## AuAg2Ge2Si3P6 in Cm, no. 8
r2SCAN results
computed electronic band gap: 0.00 eV

## Sn3PbAs4 in Cmmm, no. 65
r2SCAN results
net spin moment: 0.00 μB/atom

## InThBaP3 in Cmcm, no. 63
r2SCAN results
computed electronic band gap: 0.99 eV

## Sc3SiB5 in Amm2
r2SCAN+rVV10 results
computed electronic band gap: 0.00 eV